Calculated properties

formula, space group, theory, remark, result
Zr3C2, P63/mmc, PET-MAD-S 1.6 (machine-learned potential), -, elastic constant C11 279.0 GPa; elastic constant C12 59.60 GPa; elastic constant C13 56.38 GPa; elastic constant C33 293.2 GPa; elastic constant C44 -32.18 GPa
K1 Na1 O1, "F-43m, No. 216", DFT (PBE), -, elastic constant C11 73.81 GPa; elastic constant C12 13.24 GPa; elastic constant C44 -4.44 GPa
O4 Si1 Sn1, "F-43m, No. 216", AM05, -, elastic constant C11 113.5 GPa; elastic constant C12 97.64 GPa
RbLi3O2, P-3m1, DFT (PBE), doubtful: the cell is unstable against strain in DFT, elastic constant C11 14.16 GPa; elastic constant C12 15.60 GPa; elastic constant C13 6.07 GPa; elastic constant C33 11.15 GPa; elastic constant C44 2.25 GPa